First-principles data

crystal, symmetry, system, method, result
CrF8V, "P-1, triclinic", -, r2SCAN+U+rVV10, density 3.32 g/cm³; energy above competing phases 6 meV/atom
ZrTi3Mn6Co2, P3m1, -, DFT-r2SCAN, volume 14.7 Å³/atom
FeLa2N3SiTi, "P21/m, monoclinic", -, DFT-r2SCAN, density 5.93 g/cm³; energy above competing phases 48 meV/atom; cohesive energy 5.87 eV/atom; states at Fermi level 0.20 per eV per atom
Ba3Ca2O5, Cm, -, DFT-r2SCAN, net magnetic moment 0.00 μB/atom
IrB (iridium monoboride), "I41md, tetragonal", -, DFT-r2SCAN, volume 10.6 Å³/atom
MoO7Ta2, "P21/c, monoclinic", -, r2SCAN+U+rVV10, volume 11.7 Å³/atom
Li5Fe4CoAs5, P4/n, "double counting: fixed, bands: r2scan, kelvin: 600", r2SCAN+DMFT at 600 K with a fixed double counting, "magnetic ions' share of the states at the poorer edge of the gap by DMFT, taken as 0 if there is no gap or a wide band sets it 0.00 %"
BaZrSe3, Pnma, -, G0W0 with spin-orbit coupling, calculated band gap 1.19 eV